First-principles data

Calculations on an O atom (bonded to 1 Ga and 3 Zn at 1.86 to 2.11 Å) in amorphous Ga-Zn oxide (Ga:Zn = 1:5) (defect-free, quenched sample 3) with HSE06 on r2SCAN geometries (remark: such values missed their lab check; a learned potential made the glass) yield a NQCC C_Q for ¹⁷O of -2.41 MHz.
With HSE06 on r2SCAN geometries, we obtain for an O atom (bonded to 3 Ga; 2.43 Å from the defect) at an O vacancy holding two H (charge 0; as two H on metals; the missing O was bonded to 2 Ga and 2 Zn; nearest metals Zn at 1.7 Å, Ga at 2.0 Å, Ga at 2.2 Å, Zn at 2.4 Å and Zn at 3.5 Å) in amorphous Ga-Zn-O with Ga:Zn = 2:1 (remark: such values missed their lab check; a learned potential made the glass) a NQCC C_Q for ¹⁷O of 5.82 MHz.